Simulation summary

Sc₂TeSe (P3m1) by rev-vdW-DF2 => energy of formation -1.27 eV/atom